Calculated properties

TiN(100) (bare) versus OH-terminated a-SiO₂ at 4.1 per nm², initial uptake of TiCl4 after the inhibitor bis(dimethylamino)dimethylsilane (100 Pa; a layer with a one-molecule gap in each cell wherever it stays), precursor supplied at 10 Pa by transition-state theory on optB88-vdW//r²SCAN+rVV10 (no better than guessing on published processes) (remark: r2SCAN+rVV10 missed its lab check on sticking probabilities; first steps on ideal surfaces, not a film's selectivity; one patch of a glass that a learned potential made; the slab has a lower form; this approach missed its lab check on selectivity; uptake on SiO2 may be too high; uptake on TiN(100) may be too high) -> log10(rate on TiN(100) / rate on SiO₂) at 150 °C 3.3, log10(rate on TiN(100) / rate on SiO₂) at 250 °C 3.5, log10(rate on TiN(100) / rate on SiO₂) at 350 °C 3.5